DD-r²SCANH with spin-orbit coupling gives orthorhombic BaSO4 (barium sulfate) (space group Pnma) a calculated band gap of 10.35 eV.

DD-r²SCANH gives orthorhombic potassium magnesium chloride a calculated band gap of 8.35 eV.

HSE gives triclinic BaBiF6 (space group P-1) a calculated band gap of 2.51 eV.

HSE gives shandite-type Co3InSnS2 a calculated band gap of 0.72 eV.